Calculated properties

Compound & Case & Functional & Remark & Result \\
\hline
unsupported 6-cation-layer (100) slab cleaved from ferroelectric o-HfO2 (Pca21) & polarization along c, 1×2 supercell, unpassivated, 1 Ce on Hf sites per 51 Å², in the central layers & one-shot HSE06 on r2SCAN+rVV10 orbitals and geometries & not checked against measurements & solution energy (taking up fluorite CeO2 and giving off monoclinic HfO2) 0.565 eV per Ce \\
a free-standing (101) film of 6 cation layers cut from tetragonal (P42/nmc) ZrO2 & indexed on a 3.6 × 3.6 × 5.2 Å cell, bare, doped with 1 Ce for Zr per 45 Å² cell, dopants in the middle layers & one-shot HSE06 on r2SCAN+rVV10 orbitals and geometries & not checked against measurements & solution energy (taking up fluorite CeO2 and giving off monoclinic ZrO2) 0.275 eV per Ce \\
unsupported 6-cation-layer (100) slab cleaved from ferroelectric o-Hf0.5Zr0.5O2 (Pca21) & polar axis c, Hf and Zr in alternate planes, 1×2 cell, bare, doped with 1 Ce for Hf per 51 Å² cell, dopants in the middle layers & one-shot HSE06 on r2SCAN+rVV10 orbitals and geometries & not checked against measurements & solution energy (taking up fluorite CeO2 and giving off monoclinic HfO2) 0.501 eV per Ce \\